copper monoxide [P42/mmc, tetragonal], (201)-oriented surface, top layer O, then Cu, from the bulk band edges / HSE06 / ionization potential: 7.18 eV [measured: CuO (monoclinic, C2/c): ionisation energy 5.42 eV]
Mg2HgSe3 [Cc, monoclinic], (101)-oriented surface, top layer Mg2HgSe3, then Mg2HgSe3, from the bulk band edges / HSE06 / ionization potential: 6.46 eV
BaCuScSeS2 [Cmcm, orthorhombic], (100)-oriented surface, top layer BaCuScSeS2, then BaCuScSeS2, from the bulk band edges / r²SCAN / ionization potential: 3.92 eV
alpha-zinc diphosphide [P43212, tetragonal], (101)-oriented surface, top layer Zn (out of ZnP), then P (out of ZnP) and P, from the bulk band edges / r²SCAN / ionization potential: 5.35 eV